Simulation summary

Crystal	Case	Method	Remark	Ionization energy (adiabatic) [eV]
gaseous Ru(NH2)3	name: triamidoruthenium	B2GP-PLYP-D3(BJ)//ωB97X-D3(BJ)	not checked against measurements; a ground state's spin is unsure	7.33
gaseous AlF(NH2)2	name: diamidofluoroaluminium	r2SCAN-D4//ωB97X-D3(BJ)	not checked against measurements	9.19
gaseous BH(NCO)	name: hydrido(isocyanato)boron	ωB97M-V//ωB97X-D3(BJ)	not checked against measurements	6.83
gaseous MoCl4(OEt)	name: tetrachloro(ethoxo)molybdenum	r2SCAN-D4//ωB97X-D3(BJ)	not checked against measurements; the ion is at best metastable	8.18